When interstitial H in amorphous In-Ga-O with an In/Ga atomic ratio of 2/1 (mean over samples, Fermi level at the conduction band minimum, against ½H2) is calculated with HSE06 (relaxed in HSE06) (remark: a learned potential made the glass; the activation energy is too high, to judge by measurements), the formation plus migration energy for long-range diffusion, from the lowest-energy site, charge state +1 is 0.12 eV. When H at an interstitial site in amorphous In-Ga-Zn oxide (In:Ga:Zn = 2:2:1 at. ratio) (realization no. 3 of the 168-atom cell, electron chemical potential at the CBM, atomic reference ½H2) is calculated with HISS (remark: a learned potential made the glass; the activation energy is too high, to judge by measurements), the formation plus migration energy for long-range diffusion, from the lowest-energy site, charge state +1 is 0.82 eV.